Computed values

At the r²SCAN level, Zr<sub>4</sub>Co<sub>3</sub>Al<sub>16</sub> [P4/mmm, no. 123] shows a 450 nm reflectance of 48 %, a 550 nm reflectance of 50 %, a 633 nm reflectance of 54 % and a 650 nm reflectance of 54 %.
At the r²SCAN level, HoRe<sub>2</sub> [P6<sub>3</sub>/mmc, no. 194] shows a 450 nm reflectance of 55 %, a 550 nm reflectance of 60 %, a 633 nm reflectance of 66 % and a 650 nm reflectance of 66 %.
At the r²SCAN level, La<sub>3</sub>Rh<sub>9</sub>Sn<sub>3</sub>Si<sub>2</sub> [P-62m, no. 189] shows a 450 nm reflectance of 45 %, a 550 nm reflectance of 50 %, a 633 nm reflectance of 52 % and a 650 nm reflectance of 53 %.
At the r²SCAN level, NbV<sub>5</sub>Mo<sub>6</sub> [Immm, no. 71] shows a 450 nm reflectance of 57 %, a 550 nm reflectance of 61 %, a 633 nm reflectance of 60 % and a 650 nm reflectance of 60 %.